When 10H-zinc monosulfide (under uniaxial strain of +1.5% in the [11-20] direction) is calculated with DFT-PBEsol, the energy relative to the unstrained cell is 1.118 meV/atom and the uniaxial stress, positive in tension is 1.433 GPa.
We ran PET-MAD-S 1.6 (machine-learned potential) on Ge3Si2C7 [Cm, No. 8] (ε_biax = +1.2% in the (100) plane) and found that its energy relative to the unstrained cell is 3.719 meV/atom and its mean in-plane stress, positive in tension is 4.287 GPa.
We ran DFT-PBE on BST 50/50 [Fm-3m, No. 225] (ε_biax = -1.5% in the (001) plane) and found that its energy relative to the unstrained cell is 6.277 meV/atom and its mean in-plane stress, positive in tension is -5.314 GPa.
When LaGdO3 [P3m1] (+2% biaxial strain in the (0001) plane) is calculated with MACE-MPA-0 (machine-learned potential), the energy relative to the unstrained cell is 8.639 meV/atom and the mean in-plane stress, positive in tension is 4.324 GPa.
We ran LDA+U on Ti2PbSrO6 [Imm2, No. 44] (under uniaxial strain of +3% in the [001] direction) (remark: doubtful: it includes the strain energy of another functional's geometry) and found that its energy relative to the unstrained cell is 22.24 meV/atom.
We ran SevenNet-0 (machine-learned potential) on AlHf5SiC3 [R3m, No. 160] (ε_biax = -1% in the (0001) plane) and found that its energy relative to the unstrained cell is 2.347 meV/atom and its mean in-plane stress, positive in tension is -2.426 GPa.
When 33R-SiC [R3m] (+1.5% uniaxial strain along [11-20]) is calculated with PET-OMat-S (machine-learned potential), the energy relative to the unstrained cell is 3.273 meV/atom and the uniaxial stress, positive in tension is 6.554 GPa.
We ran PET-OMat-S+D3(BJ) (machine-learned potential) on Sn5Ge6Si3 [R3m, No. 160] (ε_biax = -1% in the (0001) plane) and found that its energy relative to the unstrained cell is 1.971 meV/atom and its mean in-plane stress, positive in tension is -1.216 GPa.
When SnZn2GeO6 [R3, No. 146] (under biaxial strain of -4.5% in the (0001) plane, other dimensions fixed) is calculated with DFT-PBE, the energy relative to the unstrained cell is 72.94 meV/atom and the mean in-plane stress, positive in tension is -26.07 GPa.
We ran DFT-PBEsol on MgCaF4 [Cmmm, No. 65] (under uniaxial strain of +1.2% in the [100] direction) and found that its energy relative to the unstrained cell is 0.742 meV/atom and its uniaxial stress, positive in tension is 1.556 GPa.
When Cu3Co2 [R-3m, No. 166] (ε_biax = +1% in the (0001) plane) is calculated with MEAM (force field), the energy relative to the unstrained cell is 2.026 meV/atom and the mean in-plane stress, positive in tension is 2.727 GPa.
We ran PET-MAD-S 1.6 (machine-learned potential) on GeSi7 [P-43m, No. 215] (under biaxial strain of -3.6% in the (001) plane, other dimensions fixed) and found that its energy relative to the unstrained cell is 35.25 meV/atom and its mean in-plane stress, positive in tension is -8.364 GPa.
When CoPtFeMn [P4mm, No. 99] (-4.5% [001] uniaxial strain, lateral dimensions fixed) is calculated with CHGNet 0.3.0 (machine-learned potential), the energy relative to the unstrained cell is 11.74 meV/atom and the uniaxial stress, positive in tension is -5.945 GPa.
We ran PET-OMAD-S (machine-learned potential) on CsCl-type AlSc (ε_biax = +2.4% in the (001) plane) and found that its energy relative to the unstrained cell is 4.722 meV/atom and its mean in-plane stress, positive in tension is 1.779 GPa.
We ran DFT-PBEsol on Zn3MgO4 [P3m1, No. 156] (ε_biax = +1.2% in the (11-20) plane) and found that its energy relative to the unstrained cell is 1.956 meV/atom and its mean in-plane stress, positive in tension is 2.243 GPa.
We ran PET-OMAD-S (machine-learned potential) on BiInAuCo [Pmn21, No. 31] (+1.5% shear deformation between [001] and [010]) and found that its energy relative to the unstrained cell is 0.401 meV/atom and its shear stress is 0.418 GPa.
We ran DFT-PBEsol on tellurium [Pm-3m, No. 221] (+1.5% shear deformation between [110] and [001]) and found that its energy relative to the unstrained cell is 0.006 meV/atom and its shear stress is 0.053 GPa.
When Ni3PtSi4 [R3, No. 146] (ε_biax = -1.5% in the (0001) plane) is calculated with PET-OMAD-S (machine-learned potential), the energy relative to the unstrained cell is 2.560 meV/atom and the mean in-plane stress, positive in tension is -2.437 GPa.
When NbZrF6 [Fm-3m, No. 225] (ε_biax = -3% in the (001) plane) is calculated with PET-OMat-S (machine-learned potential), the energy relative to the unstrained cell is 24.35 meV/atom and the mean in-plane stress, positive in tension is -7.312 GPa.
When ScYSi2O7 [C2, No. 5] (ε_biax = +2.4% in the (001) plane) is calculated with DFT-r2SCAN, the energy relative to the unstrained cell is 9.850 meV/atom and the mean in-plane stress, positive in tension is 5.330 GPa.
When magnesium monoxide (ε_biax = -2.4% in the (001) plane) is calculated with PET-MAD-S 1.6 (machine-learned potential), the energy relative to the unstrained cell is 12.85 meV/atom and the mean in-plane stress, positive in tension is -9.778 GPa.
We ran DFT-PBEsol on Li3Na2F5 [I4/mmm, No. 139] (ε_biax = +1.5% in the (001) plane) and found that its energy relative to the unstrained cell is 1.548 meV/atom and its mean in-plane stress, positive in tension is 1.601 GPa.
We ran MACE-MPA-0 (machine-learned potential) on barium silicide [P6/mmm, No. 191] (under uniaxial strain of -0.5% in the [1-100] direction) and found that its energy relative to the unstrained cell is 0.076 meV/atom and its uniaxial stress, positive in tension is -0.190 GPa.
We ran PBEsol+D3 on KRbAu2 [Fm-3m] (-2.4% biaxial strain in the (001) plane, other dimensions held) and found that its energy relative to the unstrained cell is 5.875 meV/atom and its mean in-plane stress, positive in tension is -1.652 GPa.
When ZrCu2CaS4 [Pc, No. 7] (ε_biax = +1.2% in the (100) plane) is calculated with DFT-PBEsol, the energy relative to the unstrained cell is 2.282 meV/atom and the mean in-plane stress, positive in tension is 1.842 GPa.
When cinnabar-type mercury(II) telluride (under biaxial strain of +2.25% in the (0001) plane, other dimensions fixed) is calculated with DFT-PBE, the energy relative to the unstrained cell is 1.491 meV/atom and the mean in-plane stress, positive in tension is 0.429 GPa.
We ran PET-OMat-S+D3(BJ) (machine-learned potential) on MoSeTe [R3m, No. 160] (ε_biax = -1% in the (0001) plane) and found that its energy relative to the unstrained cell is 2.761 meV/atom and its mean in-plane stress, positive in tension is -1.939 GPa.
When gallium mononitride (+3% shear deformation between [1-100] and [0001]) is calculated with DFT-PBEsol, the energy relative to the unstrained cell is 2.937 meV/atom and the shear stress is 2.762 GPa.
When MnIn2O4 [Fd-3m] (+1.5% biaxial strain in the (001) plane, other dimensions held) is calculated with PET-OMat-S (machine-learned potential), the energy relative to the unstrained cell is 5.169 meV/atom and the mean in-plane stress, positive in tension is 3.893 GPa.
When zinc-blende copper monobromide (ε_biax = +1% in the (001) plane) is calculated with rev-vdW-DF2, the energy relative to the unstrained cell is 0.355 meV/atom and the mean in-plane stress, positive in tension is 0.276 GPa.
When cubic perovskite cesium thallium trichloride [Fm-3m, No. 225] (under uniaxial strain of -3% in the [111] direction) is calculated with SevenNet-0 (machine-learned potential), the energy relative to the unstrained cell is 0.802 meV/atom and the uniaxial stress, positive in tension is -0.240 GPa.
We ran SevenNet-0 (machine-learned potential) on Al4CuCdO8 [F-43m, No. 216] (under biaxial strain of +2% in the (001) plane, other dimensions fixed) and found that its energy relative to the unstrained cell is 9.226 meV/atom and its mean in-plane stress, positive in tension is 6.845 GPa.